{"formula": "CdSnPAs", "sg": "R3m", "case": "(11-20) surface, 6.4 Å film", "xc": "LDA", "remark": "doubtful: it includes the strain energy of another functional's geometry", "γ_surf [J/m²]": 0.69}
{"formula": "Co2CuNaO4", "sg": "P-1", "xc": "revPBE", "remark": "doubtful", "hole eff. mass (directional harmonic avg.) [m0]": 3.187}